DFT results

Within DFT (r2SCAN), zirconium germanate (110) (I4₁/amd) (9.5-Å-thick slab) is found to have an E_vac − E_VBM of 8.09 eV.
As measured, MgV2O6 (C2/m) has a formation enthalpy of -526.19 kcal/mol (298 K). magnesium metavanadate (C2/m) was studied in hybrid DFT (HSE06) (remark: doubtful: it includes the strain energy of another functional's geometry), where its formation energy per atom equals -2.56 eV/atom.
Within DFT (r2SCAN), Au₅Ag₂In₃ (001) (C2/c) (5.2-Å-thick slab) (remark: doubtful: the cells may differ in a second way, such as a distortion that only some of them made, so their differences needn't come from the stated change) is found to have a ⟨d_NN⟩ of 2.729 Å and a minimum interatomic distance of 2.657 Å.
Within DFT (r2SCAN), ZrCu₂Zn (110) (Fm3̄m) (6.5-Å-thick slab) is found to have a ⟨d_NN⟩ of 2.611 Å, a vertical distance between the film's topmost and bottommost nuclei of 4.542 Å and a minimum interatomic distance of 2.565 Å.
SrZnOTe (P63mc) was studied in SevenNet-0 (machine-learned potential), where its average volume per atom equals 24.2 Å3/atom.
Within DFT (PBEsol), La on the Ba site in BaPt₂Zn₂ (I4/mmm) (sublattice concentration 1/5) is found to have a ΔE_sub of -0.79 eV.
YNi₂Al₂ (I4/mmm) was studied in PET-OMat-S (machine-learned potential) (remark: without LO-TO splitting), where its highest-frequency Γ mode without LO–TO splitting equals 376 cm^-1.
Within r2SCANh, PbSn₃SeS₃ (Cm) (remark: doubtful: it includes the strain energy of another functional's geometry) is found to have an energy relative to the composition-weighted average of PbSn₃S₄ and PbSn₃Se₄ in their Pm forms of 2.913 meV/atom.